Computed values

Crystal & System & Theory & Remark & Net s spin on the atom (in its PAW sphere) [electrons] & Net p spin on the atom (in its PAW sphere) [electrons] \\
\hline
a-InGaZnO₄ & O atom (neighbours Ga at 1.91 Å (which has 4 O), In at 2.08 Å (4 O), In at 2.16 Å (5 O), Zn at 2.25 Å (6 O); 2.68 Å from the defect) at an O vacancy (charge +1; the missing O was bonded to 2 In and 2 Ga; nearest metals In at 2.0 Å, Ga at 2.1 Å, Ga at 2.3 Å, In at 2.6 Å and Zn at 2.9 Å) & DFT (r2SCAN) & a learned potential made the glass; it may ionize in a larger cell; this form is never the stable one in HSE06 & 0.007 & 0.036 \\